Calculated properties

Task: estimate the r2SCAN+rVV10 result for the band of the O-H stretch of OH bonded to La (one mode per cell) at the reacting site before the step La-O-H* + HfCl4 → La-O-HfCl3* + HCl (earlier: LaCp3 binds at O-H and loses Cp as CpH, then H2O replaces the grafted group's Cp with OH, releasing CpH (twice)) on α-cristobalite SiO2(101) with 4.9 single silanols per nm² (1.6 nm² cell) (remark: such values missed their lab check in r2SCAN+rVV10; other bonds also changed, which the equation doesn't show).
Answer: harmonic vibrational wavenumber ν̃ 3865 cm^-1, 0→1 transition wavenumber (Morse oscillator estimate) 3677 cm^-1 and ω$_{harm}$ (D in place of H) 2815 cm^-1